DFT results

Compound; Symmetry; Case; Method; HSE06 dopant donor ionization energy EC − ED [eV]; Deepest defect transition level measured from the nearer of the VBM and CBM (HSE06) [eV]
NaV3O8; P21/m; point defect F_O; the study of a defect in HSE06 (on r2SCAN's structures); 1.15; 1.15